Computed values

Q: What does MACE-MPA-0 (machine-learned potential) give for Al1 Sb1 (+1.8% shear strain between [001] and [110])?
A: The total energy per atom referenced to zero strain is 0.980 meV/atom and the shearing stress is 0.586 GPa.

Q: What does PET-MAD-S 1.6 (machine-learned potential) give for 2H-LiNbS$_2$ [#194] (-1% uniaxial strain along [0001])?
A: The total energy per atom referenced to zero strain is 0.629 meV/atom and the longitudinal stress in uniaxial tension (+) or compression (−) is -1.299 GPa.

Q: What does PBEsol give for L12 MgAg$_3$ (-0.8% biaxial strain in the (001) plane) (remark: doubtful)?
A: The total energy per atom referenced to zero strain is 0.306 meV/atom.

Task: estimate the PET-OMat-S (machine-learned potential) result for Zn2STe [P3m1] (+3% biaxial strain in the (0001) plane, other dimensions held).
Answer: total energy per atom referenced to zero strain 15.79 meV/atom and average in-plane stress (tensile positive) 3.184 GPa